DFT results

WAl12 (space group Im-3), (001) surface plane, thickness t = 3.8 Å by PBEsol -> density of states N(E) averaged over approximately EF ± 0.2 eV 0.644 states/eV per atom
CoNiB2 (space group Amm2), (010) surface plane, thickness t = 5.7 Å by PBEsol -> density of states N(E) averaged over approximately EF ± 0.2 eV 0.662 states/eV per atom
PtSi, thin (100)-oriented layer, ≈11 Å thick, Si → Al substitution at the outermost Si sites by PBE -> density of states N(E) averaged over approximately EF ± 0.2 eV 0.450 states/eV per atom
Ge2C3 (space group R3m), atomically thin sheet, 1L by r2SCAN -> density of states N(E) averaged over approximately EF ± 0.2 eV 0.117 states/eV per atom